DFT results

Q: What does HSE06 hybrid DFT give for the (10-10) hexagonal Ta2Fe3Ga surface [P6_3/mmc] (12.5 Å film)?
A: The electronic density of states near the Fermi level (within about 0.2 eV) is 0.542 states/eV per atom, the spin polarization near EF is 18.59 % and the largest local magnetic moment (spin contribution) is 3.272 μB.

Task: estimate the HSE06 hybrid DFT result for orthorhombic Mo4Al3SiGe4 [Imm2] (remark: doubtful: it includes the strain energy of another functional's geometry).
Answer: formation energy per atom -0.2 eV/atom

Q: What does AM05 give for a Pb dopant on a Rh site in rhombohedral RhBO3 [R-3c] (1 in 8) (remark: doubtful)?
A: The theoretical widest DOS gap near the Fermi level EF is 0.367 eV.

Task: estimate the r2SCAN meta-GGA result for the (1 1 0) tetragonal Mn2AgAl3 surface [P4/mmm] (7.8 Å film).
Answer: surface energy per unit area 1.5 J m⁻²